Calculations on Ta(CF₃)F₄ → Ta(CF₃)F₃ + F (gas phase) with B2GP-PLYP-D3(BJ)//ωB97X-D3(BJ) (remark: not checked against measurements) yield a dissociation energy at 0 K of 5.99 eV. With r2SCAN-D4//ωB97X-D3(BJ), we obtain for gas-phase W(CO)₄(OH₂) fragmentation yielding W(CO)₄ and H₂O (remark: not checked against measurements) a dissociation energy at 0 K of 1.17 eV. Calculations on the gas-phase dissociation Ru(acac)(CO)2 → Ru(acac)(CO) + CO (acac: acetylacetonato) with B2GP-PLYP-D3(BJ)//ωB97X-D3(BJ) (remark: not checked against measurements) yield a dissociation energy at 0 K of 2.52 eV. With B2GP-PLYP-D3(BJ)//ωB97X-D3(BJ), we obtain for the gas-phase dissociation P(vinyl)3 → P(vinyl)2 + C2H3 (remark: not checked against measurements) a dissociation energy at 0 K of 3.16 eV. Calculations on the gas-phase dissociation ZrF4(CO) → ZrF3(CO) + F with ωB97M-V//ωB97X-D3(BJ) (remark: not checked against measurements) yield a dissociation energy at 0 K of 6.51 eV. With ωB97M-V//ωB97X-D3(BJ), we obtain for the gas-phase dissociation AlMeCl2 → AlCl2 + CH3 (remark: not checked against measurements) a dissociation energy at 0 K of 3.66 eV. With ωB97M-V//ωB97X-D3(BJ), we obtain for homolytic cleavage of the Al–F bond in gaseous AlF (remark: not checked against measurements) a dissociation energy at 0 K of 7.01 eV. With PBE0-D3(BJ)//ωB97X-D3(BJ), we obtain for SiH₂ClBr → SiH₂Cl + Br (gas phase) (remark: not checked against measurements) a dissociation energy at 0 K of 3.91 eV.